First-principles data

Crystal, Symmetry, Functional, "Electrons per atom (filled shells, Al 3p)", "Band centre from the Fermi level (filled shells, Al 3p) [eV]"
La5Fe2Al3, Cmcm, DFT-r2SCAN, 2.2, -1.59